Relaxed structures from a DFT study of Ga on In's site at the P core of the 30° Shockley partial in InP (F-43m)

They can include metastable forms and reference structures, such as a clean host or a free molecule. Learned potentials proposed many of the starting structures, and made any amorphous part.

The defect in the dipole's cell (GaIn287P288, charge -2), relaxed in r2SCAN:
576
Lattice="22.3452 -20.4671 0.9988 21.172 20.4671 -0.9253 0 0 16.707" pbc="T T T"
P 13.006 9.792 -0.406
In 27.562 7.239 -0.256
P 27.544 9.801 -0.257
In 15.434 10.633 -0.274
In 29.942 10.683 -0.342
P 17.895 6.383 -0.226
P 25.155 6.385 -0.196
In 20.313 7.225 -0.191
P 20.288 9.782 -0.206
In 22.701 10.628 -0.202
P 15.468 13.196 -0.248
P 22.709 13.185 -0.161
In 17.893 14.044 -0.17
In 25.117 14.034 -0.197
In 25.222 3.827 -0.136
P 17.966 16.602 -0.074
P 25.132 16.589 -0.11
In 20.39 17.47 -0.052
In 15.847 0.425 0.037
In 22.94 0.417 0.023
P 13.512 -0.512 0.143
In 27.995 -2.978 0.234
In 13.52 -3.073 0.297
P 30.528 -7.223 0.39
P 32.976 -3.735 0.368
Ga 11.176 -6.524 0.498
In 32.949 -6.316 0.484
P 11.214 -4.171 0.496
P 8.89 -7.232 0.613
In 6.349 -3.008 0.744
In 35.416 -2.923 0.852
P 6.397 -0.447 0.878
In 4.064 0.469 0.998
P 42.962 -0.438 1.104
In 40.568 0.426 1.17
P 4.407 3.004 1.246
P 35.62 -0.389 1.282
In 6.865 3.824 1.308
P 6.924 6.385 1.42
In 35.924 3.891 1.521
P 9.987 -0.677 1.639
P 35.966 6.443 1.56
In 9.362 7.207 1.617
P 11.89 2.913 1.719
P 33.52 3.13 1.689
In 31.146 7.289 1.701
P 31.131 9.834 1.731
In 11.795 10.676 1.665
In 14.3 3.819 1.847
P 14.244 6.379 1.763
P 28.763 6.39 1.826
P 16.655 9.786 1.824
In 26.322 10.631 1.836
In 28.826 3.829 1.887
P 21.529 6.378 1.904
In 16.668 7.227 1.852
In 23.94 7.226 1.892
P 23.913 9.783 1.882
In 19.075 10.633 1.881
P 19.097 13.192 1.921
P 26.342 13.186 1.864
In 21.513 14.045 1.937
P 31.263 -0.45 1.977
P 19.186 2.975 1.956
P 26.428 2.972 1.956
In 21.597 3.823 1.969
P 21.569 16.603 2.032
In 23.98 17.469 2.004
P 24.174 -0.441 2.109
In 12.247 0.402 2.144
In 19.345 0.426 2.134
In 26.574 0.417 2.07
P 16.947 -0.43 2.186
P 19.528 -17.48 2.3
In 21.935 -16.618 2.252
P 22.004 -14.06 2.337
In 24.421 -13.21 2.342
In 21.99 -6.392 2.34
P 21.926 -3.837 2.263
In 17.096 -2.982 2.297
In 24.34 -2.992 2.269
In 33.507 0.663 2.333
In 17.198 -13.191 2.399
P 24.443 -10.65 2.372
P 17.199 -10.638 2.428
In 19.608 -9.793 2.376
In 26.866 -9.807 2.416
P 19.577 -7.237 2.358
P 26.854 -7.246 2.384
In 14.714 -6.407 2.426
P 14.704 -3.853 2.408
P 29.23 -3.835 2.355
In 31.651 -2.949 2.393
In 12.36 -9.782 2.541
P 12.284 -7.222 2.48
In 29.278 -6.393 2.459
In 9.973 -3.143 2.471
P 31.727 -10.682 2.56
P 34.164 -7.214 2.599
In 7.581 -6.438 2.691
In 36.599 -6.395 2.829
P 7.562 -3.89 2.78
In 7.837 0.412 2.809
P 36.659 -3.835 2.922
In 39.106 -3.006 3.021
P 2.976 -0.439 3.104
P 39.37 -0.455 3.24
In 0.588 0.437 3.164
In 36.979 0.379 3.352
P 8.139 2.917 3.378
P 37.095 2.964 3.573
P 10.586 6.309 3.726
In 34.766 7.292 3.657
In 10.595 3.722 3.75
In 32.379 3.99 3.805
P 32.343 6.519 3.794
In 13.001 7.214 3.834
P 13.008 9.79 3.772
In 29.926 10.657 3.831
In 27.556 7.237 3.917
P 27.526 9.792 3.918
In 15.432 10.639 3.903
P 15.459 13.204 3.93
P 15.528 2.971 3.973
P 30.035 2.971 3.962
In 17.953 3.818 4.028
In 25.217 3.823 4.037
P 17.89 6.376 3.952
P 25.152 6.379 3.978
In 20.309 7.224 3.986
P 20.292 9.783 3.969
In 22.706 10.635 3.973
P 22.732 13.195 4.01
In 17.884 14.044 4.012
In 25.146 14.05 3.969
In 30.121 0.39 4.105
P 22.816 2.97 4.064
P 17.945 16.603 4.116
P 25.195 16.611 4.062
In 20.366 17.465 4.129
P 20.581 -0.439 4.208
P 27.731 -0.449 4.196
In 15.658 0.425 4.236
In 22.974 0.418 4.189
P 23.129 -17.472 4.338
In 25.552 -16.612 4.342
In 20.715 -2.991 4.346
In 18.315 -16.626 4.397
P 25.628 -14.054 4.435
In 20.794 -13.208 4.431
P 23.203 -7.242 4.436
In 18.355 -6.395 4.441
P 18.312 -3.841 4.379
P 25.562 -3.845 4.377
In 27.982 -2.992 4.418
P 13.222 -0.438 4.369
P 18.386 -14.063 4.475
In 28.056 -13.211 4.499
P 20.809 -10.647 4.463
P 28.091 -10.646 4.516
In 15.993 -9.795 4.524
In 23.225 -9.8 4.457
P 15.945 -7.245 4.503
In 25.624 -6.402 4.462
P 32.989 -3.724 4.542
In 13.477 -2.985 4.476
P 13.585 -10.627 4.603
In 30.52 -9.793 4.628
P 30.532 -7.218 4.567
In 11.117 -6.362 4.631
In 32.953 -6.309 4.659
P 11.063 -3.775 4.69
P 8.738 -7.26 4.793
In 6.438 -3.002 4.912
In 35.456 -2.966 5.023
P 6.742 -0.444 5.004
In 4.299 0.427 5.139
In 33.594 0.657 5.131
P 42.882 -0.441 5.294
In 40.493 0.431 5.374
P 4.445 2.983 5.412
P 35.841 -0.465 5.486
In 6.888 3.812 5.461
P 6.935 6.377 5.582
In 35.948 3.908 5.676
P 35.969 6.46 5.735
In 9.368 7.208 5.784
In 11.796 10.677 5.839
P 11.844 2.884 5.926
P 33.564 3.109 5.862
P 14.232 6.362 5.945
In 31.137 7.298 5.901
P 31.127 9.84 5.912
In 14.272 3.795 6.037
In 28.813 3.831 6.029
P 28.756 6.391 6
In 16.658 7.219 6.027
P 16.653 9.781 5.997
In 26.312 10.62 6.016
P 19.192 2.975 6.129
P 26.417 2.97 6.13
In 21.602 3.821 6.144
P 21.528 6.376 6.079
In 23.938 7.221 6.066
P 23.905 9.776 6.059
In 19.075 10.629 6.056
P 19.103 13.188 6.091
P 26.305 13.174 6.058
In 21.52 14.044 6.104
P 31.469 -0.377 6.18
P 21.578 16.603 6.195
In 23.988 17.477 6.16
P 16.967 -0.436 6.284
P 24.147 -0.446 6.302
In 19.361 0.425 6.27
In 26.537 0.416 6.271
In 21.92 -16.614 6.431
P 21.921 -3.84 6.449
P 19.509 -17.477 6.477
P 21.997 -14.055 6.514
In 24.414 -13.199 6.52
P 24.443 -10.64 6.548
P 19.565 -7.235 6.537
In 21.981 -6.395 6.518
P 14.708 -3.857 6.537
P 29.258 -3.812 6.528
In 17.099 -2.987 6.456
In 24.334 -2.997 6.451
In 17.202 -13.184 6.575
P 17.195 -10.631 6.61
In 19.605 -9.79 6.556
In 26.868 -9.797 6.596
P 26.863 -7.235 6.561
In 14.751 -6.41 6.604
In 29.289 -6.375 6.636
In 31.681 -2.903 6.569
In 12.093 0.396 6.563
P 31.729 -10.682 6.734
In 12.372 -9.818 6.701
P 12.351 -7.27 6.681
P 34.162 -7.213 6.776
In 7.533 -6.452 6.904
In 9.929 -3.099 6.917
In 36.597 -6.399 7.019
P 7.532 -3.908 7.002
P 36.647 -3.84 7.13
In 39.085 -2.99 7.21
P 3.006 -0.427 7.192
In 7.686 0.447 7.236
In 0.611 0.437 7.28
P 39.308 -0.436 7.464
In 36.917 0.464 7.606
P 8.091 2.966 7.58
P 9.932 -0.633 7.755
P 37.093 3.022 7.762
In 34.757 7.289 7.842
In 10.564 3.745 7.941
P 10.576 6.327 7.906
P 13.007 9.795 7.948
In 32.363 3.905 7.953
P 32.351 6.459 7.961
In 12.997 7.22 8.01
In 29.908 10.641 8.013
P 15.558 2.975 8.146
P 29.997 3.002 8.128
P 17.897 6.388 8.127
In 27.548 7.218 8.098
P 20.287 9.783 8.148
P 27.514 9.773 8.097
In 15.436 10.634 8.079
P 15.472 13.197 8.106
In 30.176 0.454 8.21
P 22.812 2.967 8.245
In 17.969 3.835 8.2
In 25.217 3.818 8.218
P 25.143 6.373 8.158
In 20.314 7.227 8.162
In 22.7 10.628 8.152
P 22.704 13.185 8.193
In 17.898 14.044 8.183
In 25.11 14.035 8.156
P 25.134 16.59 8.243
P 27.783 -0.434 8.343
P 17.967 16.603 8.279
In 20.391 17.469 8.301
P 20.534 -0.433 8.394
In 15.856 0.442 8.391
In 22.938 0.413 8.377
P 23.136 -17.474 8.502
In 25.56 -16.614 8.499
In 20.699 -2.985 8.524
P 13.519 -0.48 8.496
In 18.326 -16.613 8.584
P 25.631 -14.056 8.599
In 20.796 -13.202 8.611
P 20.812 -10.643 8.641
In 23.227 -9.797 8.636
P 23.204 -7.239 8.612
In 18.354 -6.389 8.629
In 25.627 -6.396 8.637
P 18.292 -3.833 8.56
P 25.573 -3.838 8.551
In 27.994 -2.979 8.587
P 18.387 -14.053 8.655
In 28.063 -13.222 8.666
P 28.092 -10.655 8.689
In 15.98 -9.792 8.706
P 15.945 -7.236 8.702
P 30.529 -7.223 8.744
P 32.976 -3.735 8.721
In 13.549 -3.032 8.65
P 13.568 -10.621 8.802
In 30.519 -9.798 8.804
In 11.179 -6.565 8.842
In 32.949 -6.316 8.837
P 11.227 -4.051 8.851
P 8.741 -7.286 8.974
In 6.35 -3.005 9.095
In 35.416 -2.922 9.204
P 6.394 -0.443 9.232
In 4.061 0.469 9.351
P 42.963 -0.439 9.457
In 40.569 0.427 9.522
P 35.62 -0.389 9.634
P 4.405 3.004 9.6
In 6.861 3.832 9.661
P 6.923 6.391 9.773
In 35.922 3.899 9.876
P 35.96 6.453 9.921
P 9.973 -0.642 10.005
P 33.519 3.131 10.043
In 9.363 7.208 9.971
In 11.796 10.677 10.018
P 11.891 2.922 10.074
P 14.245 6.384 10.117
In 31.144 7.287 10.056
P 31.13 9.832 10.084
In 14.302 3.825 10.2
In 28.825 3.826 10.241
P 28.762 6.386 10.18
In 16.669 7.229 10.206
In 23.937 7.223 10.247
P 16.656 9.788 10.179
P 23.906 9.779 10.237
In 19.077 10.634 10.236
In 26.314 10.626 10.193
P 26.311 13.181 10.231
P 31.263 -0.449 10.331
P 19.186 2.975 10.31
P 26.427 2.969 10.31
In 21.597 3.821 10.323
P 21.526 6.377 10.258
P 19.1 13.193 10.276
In 21.517 14.044 10.295
In 26.574 0.415 10.424
P 21.57 16.603 10.386
In 23.981 17.468 10.358
P 16.947 -0.428 10.54
P 24.174 -0.443 10.463
In 12.244 0.412 10.5
In 19.346 0.426 10.489
In 21.935 -16.618 10.604
P 21.925 -3.838 10.617
In 24.339 -2.994 10.623
P 19.527 -17.48 10.652
P 22.004 -14.059 10.689
In 24.421 -13.21 10.694
P 24.442 -10.65 10.724
In 19.603 -9.791 10.732
P 19.567 -7.235 10.719
P 26.853 -7.247 10.736
In 21.983 -6.393 10.695
P 29.23 -3.835 10.708
In 17.099 -2.981 10.654
In 31.651 -2.948 10.747
In 33.508 0.664 10.686
In 17.194 -13.187 10.754
P 17.193 -10.633 10.785
In 26.866 -9.807 10.769
In 14.745 -6.406 10.809
In 29.277 -6.393 10.812
P 14.708 -3.851 10.763
In 9.965 -3.106 10.84
P 31.728 -10.681 10.914
In 12.372 -9.811 10.927
P 12.348 -7.263 10.987
P 34.165 -7.213 10.953
In 7.538 -6.437 11.07
P 7.561 -3.888 11.133
In 36.6 -6.395 11.182
In 7.826 0.427 11.166
P 36.659 -3.835 11.275
In 39.107 -3.006 11.374
P 2.976 -0.439 11.46
In 0.588 0.436 11.518
P 39.371 -0.456 11.593
In 36.98 0.379 11.704
P 8.133 2.928 11.733
P 37.096 2.964 11.924
In 34.766 7.293 12.03
In 10.592 3.722 12.105
P 10.585 6.31 12.081
P 32.343 6.519 12.149
P 13.007 9.79 12.126
In 32.379 3.99 12.159
In 13.001 7.214 12.188
In 29.925 10.656 12.184
P 15.527 2.97 12.327
P 30.035 2.971 12.317
P 17.89 6.375 12.306
P 25.152 6.379 12.332
In 20.309 7.223 12.341
In 27.556 7.236 12.27
P 20.291 9.782 12.325
P 27.525 9.791 12.272
In 15.432 10.639 12.257
In 22.706 10.634 12.331
P 15.458 13.204 12.284
In 25.147 14.049 12.344
P 22.816 2.969 12.418
In 17.952 3.817 12.382
In 25.217 3.822 12.391
P 22.732 13.194 12.373
In 17.884 14.043 12.366
P 25.194 16.611 12.419
In 22.974 0.418 12.543
In 30.121 0.391 12.459
P 17.946 16.602 12.469
In 20.367 17.465 12.483
P 20.581 -0.439 12.563
P 27.731 -0.449 12.55
In 15.657 0.424 12.59
P 23.129 -17.473 12.691
In 18.315 -16.626 12.75
In 25.551 -16.612 12.695
P 18.313 -3.843 12.736
P 25.562 -3.846 12.73
In 20.715 -2.991 12.701
P 13.22 -0.44 12.722
P 18.386 -14.063 12.827
P 25.628 -14.054 12.788
In 20.795 -13.208 12.783
P 20.81 -10.648 12.815
In 23.225 -9.8 12.81
P 23.204 -7.243 12.788
In 18.355 -6.396 12.813
In 25.625 -6.402 12.814
In 13.477 -2.987 12.83
In 27.982 -2.992 12.772
In 28.056 -13.211 12.855
P 28.091 -10.646 12.869
In 15.992 -9.794 12.886
P 15.945 -7.244 12.896
P 30.532 -7.218 12.92
P 32.99 -3.724 12.895
P 13.585 -10.626 13
In 30.52 -9.793 12.982
In 32.953 -6.309 13.012
P 11.061 -3.774 13.049
P 8.734 -7.261 13.149
In 11.115 -6.362 13.073
In 6.436 -3.002 13.263
In 35.456 -2.966 13.376
P 6.739 -0.444 13.358
In 4.297 0.428 13.495
In 33.594 0.656 13.484
P 42.882 -0.442 13.648
In 40.493 0.43 13.727
P 35.841 -0.466 13.838
P 4.444 2.983 13.767
In 6.886 3.811 13.82
P 6.934 6.376 13.939
In 35.951 3.9 14.03
P 35.976 6.449 14.094
In 9.366 7.207 14.139
P 33.564 3.107 14.216
In 11.795 10.677 14.193
P 11.841 2.875 14.281
P 14.23 6.357 14.299
In 31.139 7.299 14.255
P 31.127 9.841 14.265
In 14.27 3.789 14.391
In 28.813 3.834 14.384
P 21.53 6.377 14.433
P 28.757 6.394 14.353
In 16.656 7.215 14.381
In 23.941 7.223 14.422
P 16.651 9.779 14.352
P 23.911 9.779 14.415
In 19.073 10.627 14.41
In 26.319 10.624 14.373
P 19.101 13.187 14.447
P 26.335 13.177 14.425
P 31.469 -0.378 14.534
P 19.191 2.974 14.483
P 26.418 2.972 14.484
In 21.602 3.821 14.499
In 21.516 14.044 14.462
In 23.987 17.478 14.515
P 16.965 -0.44 14.636
In 19.359 0.424 14.624
In 26.538 0.418 14.625
P 21.577 16.603 14.55
P 24.148 -0.445 14.655
P 19.509 -17.478 14.829
In 21.92 -16.615 14.784
P 21.923 -3.839 14.803
In 17.095 -2.991 14.811
In 24.336 -2.995 14.805
P 21.998 -14.056 14.866
In 17.206 -13.188 14.929
In 24.414 -13.199 14.873
P 24.444 -10.641 14.901
In 19.61 -9.793 14.911
In 26.869 -9.797 14.949
P 19.577 -7.238 14.897
P 26.864 -7.235 14.914
In 21.989 -6.394 14.874
P 14.703 -3.862 14.891
P 29.258 -3.811 14.882
In 31.682 -2.904 14.923
In 12.1 0.387 14.921
P 17.202 -10.635 14.965
In 14.712 -6.414 14.988
In 29.29 -6.375 14.989
P 31.728 -10.683 15.088
In 12.358 -9.781 15.087
P 34.161 -7.214 15.13
P 12.281 -7.224 15.193
In 7.572 -6.454 15.28
In 9.932 -3.139 15.284
In 36.595 -6.399 15.372
P 7.525 -3.91 15.355
P 36.646 -3.841 15.483
P 3.006 -0.427 15.548
In 39.086 -2.992 15.564
In 0.61 0.437 15.634
In 7.693 0.432 15.59
P 39.31 -0.438 15.817
P 8.095 2.954 15.934
In 36.918 0.458 15.96
P 9.939 -0.667 16.102
P 37.097 3.014 16.116
In 34.759 7.284 16.194
In 10.564 3.742 16.296
In 32.363 3.905 16.306
P 10.575 6.323 16.26
P 32.352 6.458 16.314
In 12.996 7.217 16.364
P 15.552 2.962 16.5
P 29.998 3.003 16.481
In 30.177 0.455 16.563
P 22.817 2.972 16.598
In 17.963 3.828 16.554
P 20.536 -0.432 16.747
P 27.784 -0.433 16.696
P 23.135 -17.474 16.856
In 18.328 -16.617 16.937
In 25.559 -16.615 16.854
P 18.293 -3.833 16.913
P 25.575 -3.837 16.905
In 20.7 -2.984 16.877
P 18.392 -14.057 17.008
P 25.631 -14.057 16.953
In 20.799 -13.204 16.964
In 28.062 -13.223 17.022
P 28.091 -10.656 17.044
P 20.817 -10.646 16.994
In 23.231 -9.797 16.989
P 23.212 -7.24 16.966
In 18.359 -6.389 16.981
In 25.632 -6.395 16.99
In 15.984 -9.795 17.059
P 15.952 -7.241 17.055
P 13.575 -10.629 17.154
In 30.518 -9.798 17.157
